formula  space group  theory  result
TaIrSe4  Cm  r2SCAN+rVV10  electron mass (along b) 0.24 m_e; electron mass (at 23° from c) 1.3 m_e; electron mass (at 11° from [101]) 4.3 m_e
CrTi₆O₁₂  P1̄  r2SCAN+U  hole mass (at 19° from [1−10]) 6.1 m_e; hole mass (at 12° from the normal to the ab plane) 16 m_e; hole mass (at 23° from [110]) 28 m_e